- SiHF(a) → SiH(a) + F(a) on CoSi(100)-Co/Si: r2SCAN+rVV10//rev-vdW-DF2 (remark: not checked against measurements; the slab's lower magnetic state isn't used) reaction energy with each species adsorbed separately 0.49 eV
- InGaZnO$_4$ in No. 10, vacancy–aluminum complex (V$_\text{O}$–Al$_\text{Ga}$), ordered cations, at the O site with nearest neighbours 1 Ga + 3 In (d$_{avg}$ = 2.15 Å), spin moment 0 μB in the +2 charge state and 1 μB in the +1 charge state: DD-r2SCAN (remark: one charge is never the lowest (negative U); the pair isn't bound at some charges; such barriers missed their lab check, and real ones can be far lower) hole capture barrier E$_b$ (classical, CCD, initial charge state q = +1) 1.39 eV
- amorphous In-Ga-O with In:Ga = 1:1, Ga atom (bonded to 4 O; 3.81 Å from the defect) at an O vacancy (charge +2; the missing O was bonded to 1 In and 2 Ga; nearest metals Ga at 1.9 Å, In at 2.5 Å, Ga at 2.7 Å, In at 3.4 Å and Ga at 3.5 Å): r2SCAN meta-GGA (remark: such values missed their lab check; a learned potential made the glass; includes a lasting rearrangement of the glass) C_Q(⁷¹Ga) 22.6 MHz, electric field gradient asymmetry parameter 0.84
- the reaction SiF4* → SiF3* + F* on Si-terminated C54-TiSi2(111): r2SCAN+rVV10//rev-vdW-DF2 (remark: not checked against measurements) reaction energy with each species adsorbed separately -0.01 eV
- amorphous In-Ga-Zn oxide (In:Ga:Zn = 2:1:2), Zn atom (neighbours O at 1.91, 1.99, 1.99 and 2.01 Å; nearest metal Zn at 2.83 Å; 3.65 Å from the defect) at interstitial H (charge +1; as a hydroxyl; nearest metals Zn at 2.5 Å, Zn at 2.5 Å, Zn at 2.5 Å, In at 2.6 Å and In at 2.7 Å): r2SCAN meta-GGA (remark: such values missed their lab check; a learned potential made the glass; the structure isn't a minimum in HSE06) ⁶⁷Zn quadrupole coupling C_Q (eQV_zz/h) 16.0 MHz, electric field gradient asymmetry parameter 0.70
- InGaZnO$_4$ (R3m) doped with tin to 7.7×10²⁰ atoms/cm³ (6.25% of the indium sites), layered Ga/Zn ordering, periodically repeated neutral impurities, r2SCAN lattice of the pure host crystal, spin-orbit coupling not included: LAK on r2SCAN geometries (remark: not checked against measurements) M$_{rms}$·V$_{cell}$ for dopant scattering of electrons (q = 0.60 Å⁻¹, states 1.09 eV from E$_c$) 45 eV Å³
- a free-standing (-111) film of 5 cation layers cut from monoclinic (P21/c) HfO2, with 1 × (O replaced by 2 F) on each face per 44 Å² cell: r2SCAN+rVV10 (remark: not checked against measurements; the k-mesh can miss a band edge) E$_{vac}$ − E$_{CBM}$(bulk) averaged over both faces 2.84 eV
- amorphous In-Ga-O with In:Ga = 1:5, Ga atom (neighbours O at 1.82, 1.85, 1.86 and 1.89 Å; nearest metal Ga at 3.09 Å; 4.36 Å from the defect) at an O vacancy (charge +1; the missing O was bonded to 3 Ga; nearest metals Ga at 1.8 Å, Ga at 2.2 Å, Ga at 2.2 Å, Ga at 2.7 Å and Ga at 3.4 Å): LAK on r2SCAN geometries (remark: not checked against measurements; a learned potential made the glass; the isotropic part lacks core polarization; this form is never the stable one in HSE06) isotropic average Tr(A)/3 of the ⁶⁹Ga hyperfine tensor 91.0 MHz, smallest-magnitude ⁶⁹Ga A-tensor principal value 88.0 MHz, principal value of A(⁶⁹Ga) with the second-largest magnitude 88.0 MHz, largest-magnitude principal value of the ⁶⁹Ga hyperfine tensor 98.0 MHz
- polar orthorhombic ZrO$_2$ (space group 29) with a cation-site Ge fraction of 6.25%, (001) film, 0% biaxial strain, Zr$_{30}$Ge$_2$O$_{64}$ SQS cell, homogeneous polarization switching via Pbcm with O crossing the cation planes: r2SCAN+rVV10 average displacement of the anions with respect to the cations 0.801 Å, anion effective charge Z$_{eff}$ averaged over its displacement -2.03 e
- MoI$_3$ adsorbate on the silicon-terminated (112) face of tetragonal-phase MoSi$_2$: optB88-vdW//rev-vdW-DF2 (remark: the same calculation in rev-vdW-DF2 missed its lab check) adsorption energy E$_{ads}$ (negative = bound) -5.39 eV, reaction energy of formation from solid molybdenum, gaseous HI and gaseous H$_2$ -4.80 eV
- Sr adatom on suspended graphene with a 5-7 tilt grain boundary (misorientation angle 21.8°), adsorbed state, 96-atom supercell of the sheet: r2SCAN+rVV10 electron work function at the surface on the atom's side 3.00 eV
- pair of neutral Ca and Ni atoms in vacuum, interaction energy as a fraction of the bare internuclear repulsion, lowest state identified: scalar-relativistic r2SCAN (remark: not checked against measurements) screening function of the repulsive pair potential at 1.8 Å -0.000287, screening function of the repulsive pair potential at 2 Å -0.000427
- amorphous In-Zn-O with In:Zn = 1:1, O atom (bonded to 3 In and 1 Zn; 3.13 Å from the defect) (the higher in coupling of 2 such) at an O vacancy (charge 0; the missing O was bonded to 2 In and 3 Zn; nearest metals Zn at 1.7 Å, In at 2.0 Å, Zn at 2.2 Å, Zn at 2.6 Å and In at 2.6 Å): r2SCAN meta-GGA (remark: such values missed their lab check; a learned potential made the glass) ¹⁷O NMR quadrupolar coupling parameter C_Q -1.79 MHz, electric field gradient asymmetry parameter 0.81
- pair of neutral Na and Ca atoms in vacuum, lowest electronic state found, relative to the separated-atom limit: scalar-relativistic Hartree-Fock (remark: not checked against measurements) pair potential V(r) at r = 2.6 Å 1.172 eV, pair potential V(r) at r = 2.8 Å 0.702 eV, pair potential V(r) at r = 3 Å 0.381 eV, pair potential V(r) at r = 3.25 Å 0.136 eV
- thermal atomic layer deposition of rhodium on Rh(111) with (EtCp)Rh(CHD) followed by O$_3$ and then H$_2$, doses: 10 Pa for 2 s then 100 Pa for 10 s then 100 Pa for 10 s, with 5 s purges, chd: 1,3-cyclohexadiene: a mean-field microkinetic model on r2SCAN+rVV10//rev-vdW-DF2 (worse than guessing on published processes) (remark: this model missed its lab check; the model has no sink for the precursor's carbon, so any that stays limits growth; the slab's lower magnetic state isn't used; self-limited growth) net per-cycle Rh growth at 200 °C 2.8 atoms/nm², net per-cycle Rh growth at 300 °C 2.8 atoms/nm², net per-cycle Rh growth at 400 °C 2.0 atoms/nm²
- non-crystalline In–Ga–Zn oxide with [In]:[Ga]:[Zn] = 1:3:2, Ga atom (bonded to 4 O at 1.79 to 1.89 Å), quenched structure 2, no defects: LAK on r2SCAN geometries (remark: such values missed their lab check; a learned potential made the glass) C_Q(⁷¹Ga) -17.0 MHz